DFT results

Q: What does RPBE//r2SCAN+rVV10 give for the ligand transfer F* + In(CH3)3 → CH3* + InF(CH3)2, which hands CH3 to a top Hf atom (originally bonded to 5 F and 3 O) on HfO₂(1̄11) (monoclinic, fluorinated surface, 18.3 F/nm²) (surface area of 1.31 nm² per cell) (remark: not checked against measurements; the starting site has a lower form; the surface is metastable, as it has a lower form)?
A: The energy of the lowest-energy bound state located relative to the separated reactants is 0.11 eV and the ΔEr from the lowest-energy bound state found to the separated products is 1.01 eV.

Task: estimate the HSE06-D3(BJ)//r2SCAN+rVV10 result for the ligand transfer F* + BBr3 → Br* + BFBr2, which hands Br to a top Al atom (originally bonded to 6 F) on α-AlF₃(011̄2) at the hexacoordinated surface site (surface area of 1.92 nm² per cell) (remark: not checked against measurements).
Answer: energy of the lowest-energy bound state located relative to the separated reactants -1.47 eV and ΔEr from the lowest-energy bound state found to the separated products 1.11 eV